Within PBEsol, Ca2InO3F (P4/nmm, #129) (remark: without LO-TO splitting) is found to have an ω_max(Γ) of 689 1/cm.

Within PBEsol, SnSi3 (P3m1, #156) (-2% uniaxial strain along [0001]) is found to have an E_strain of 4.717 meV per atom and a stress along the uniaxial loading direction (positive for tension) of -3.216 GPa.

Within PBEsol, La2Y2O (P4/mmm, #123) is found to have a density of electronic states g(E) within roughly 0.4 eV on either side of the Fermi level of 0.983 states/eV per atom and an ω_max(Γ) of the simulation cell of 362.7 1/cm.

MoPt2 (Immm, #71) (-1% uniaxial strain along [010]) was studied in r2SCAN, where its maximum first-shell Mo–neighbour separation r_max equals 2.807 angstrom and its average strain perpendicular to the loading direction equals 0.371 %.

MgYCuP2 (P3m1, #156) was studied in HSE06, where its calculated E_g^dir equals 1.948 eV and its directional harmonic mean hole mass ⟨1/m_h*⟩⁻¹ equals 0.261 mₑ.

Within HSE06, Sc3Ni2Zn (P4/mmm, #123) (-2.4% biaxial strain in the (100) plane) is found to have an average volume per atom of 16.3 Å³ per atom.

Within AM05, LaYAgZn (F-43m, #216) is found to have a formation energy per atom of -0.21 eV per atom.

Within LC-ωPBE, SiSe2 (I-42d, #122) is found to have a calculated E_g^dir of 8.159 eV.

Within LDA, MnCN2 (P-6m2, #187) (on the lattice of FeCN2) is found to have a density of electronic states g(E) within roughly 0.4 eV on either side of the Fermi level of 0.420 states/eV per atom and a highest spin moment of any atom of 3.921 μB.

In4N2PAs (P3m1, #156) was studied in PET-OMat-S (machine-learned potential) (remark: without LO-TO splitting), where its ω_max(Γ) equals 483 1/cm.

Within r2SCAN, In4AlP4Sb (Imm2) (-0.75% uniaxial strain along [010]) is found to have a wavenumber of the lowest-lying optical phonon at the Brillouin zone centre (negative if imaginary) of 38.71 1/cm.

Within rSCAN, GaB2NP2 (P3m1, #156) is found to have a calculated bandgap energy of 1.32 eV.

GeSi5 (I-4m2, #119) (-2.4% uniaxial strain along [001]) was studied in PBEsol on HSE06 bands + SOC (remark: doubtful), where its 300 K electron mobility averaged over x, y and z equals 1992 cm2/V·s, its μ_e along the stress axis at room temperature equals 396.2 cm2/V·s, its μ_n (⊥ stress, avg., 300 K) equals 2790 cm2/V·s, its orientation-averaged mobility of holes at room temperature equals 6758 cm2/V·s, its hole mobility along the stress direction at room temperature equals 6773 cm2/V·s and its average hole mobility perpendicular to the stress at room temperature equals 6751 cm2/V·s.

SrMg5 (F-43m, #216) was studied in r2SCAN, where its electron-phonon coupling constant λ equals 0.344 and its conduction-electron mean free path at room temperature equals 10.70 nm.

PdPt2Bi2 (R-3m) (-2% biaxial strain in the (0001) plane) was studied in SevenNet-0 (machine-learned potential) (remark: without LO-TO splitting), where its ω_max(Γ) equals 131 1/cm.

Al2AsSb (R3m, #160) was studied in PET-OMat-S (machine-learned potential), where its isotropic shear modulus μ (Hill approximation) equals 31.81 GPa, its aggregate Young's modulus Y (VRH) equals 80.28 GPa, its single-crystal elastic constant C11 equals 102.0 GPa, its single-crystal elastic constant C12 equals 34.87 GPa, its single-crystal elastic constant C13 equals 29.40 GPa and its single-crystal elastic constant C33 equals 114.7 GPa.

CO2 (Pa-3, #205) (at 4 GPa) was studied in HSE06+D3, where its wavenumber of the lowest-lying optical phonon at the Brillouin zone centre (negative if imaginary) equals 92.23 1/cm.

Ge4P5N3 (R3) was studied in PBEsol (remark: doubtful: the cell and its end members may not have kept one structure), where its mixing energy relative to GeN2 and GeP2 in the Pa-3 structure equals 150.2 meV per atom.

LiNa2CuO2 (I4/mmm, #139) was studied in TASK (remark: doubtful), where its directional harmonic mean hole mass ⟨1/m_h*⟩⁻¹ equals 3.248 mₑ.

Within PBEsol, In3Ga2P2As3 (C2, #5) is found to have a formation energy per atom of -0.25 eV per atom.

Fr2CaZnI6 (P-3m1, #164) was studied in PBEsol, where its wavenumber of the lowest-lying optical phonon at the Brillouin zone centre (negative if imaginary) equals 20.17 1/cm, its mean electronic dielectric constant ε_∞ equals 4.152, its direction-averaged n(0) equals 2.038 and its optical anisotropy Δn (n_e − n_o) equals 0.002.

Within PBEsol, TiNb2N3 (P6_3mc, #186) is found to have a single-crystal elastic constant C33 of 445.9 GPa, a single-crystal elastic constant C44 of 29.47 GPa, a Voigt-Reuss-Hill Poisson ratio ν_VRH of 0.430, a polycrystalline P-wave velocity of 6.676 km/s, a transverse acoustic velocity v_T in polycrystalline form of 2.346 km/s and a Θ_D (elastic) of 342.1 K.

Ta2WRh (Fm-3m) was studied in HSE06 (remark: without LO-TO splitting), where its ω_max(Γ) equals 198 1/cm.

Within r2SCAN, Lu6Pb3O2 (I4/mmm, #139) is found to have a D_calc of 11.20 g/cm3, a mean NN distance of 2.517 angstrom, an a-axis length of 4.546 angstrom, a lattice parameter c of 24.45 angstrom and an average distance from the Lu site to its first coordination shell of 2.299 angstrom.